At the DFT (PBEsol) level, a thin film exposing the (110) face of GaO (approximately 9 Å thick) shows a work function Φ of 5.15 eV.